[rev-vdW-DF2] MgSc2S4 (magnesium scandium sulfide) [R-3m, #166]: C11 = 71.84 GPa, C12 = 42.97 GPa, C13 = 39.55 GPa, C33 = 23.18 GPa, C44 = 10.05 GPa